Formula; Space group; System; Method; Net spin on the atom (in its Voronoi cell) [electrons]
4H-SiC; P6_3mc; complex of interstitial C and vanadium replacing Si, 4H polytype, charge +2, spin 1/2, on the quasi-cubic site of Si, about Cs symmetry, nucleus: C with 1 C at 1.44 Å and 3 Si at 1.90 to 1.99 Å, 2.92 Å from the atom with the most spin; r²SCAN on HSE06 geometries; 0.033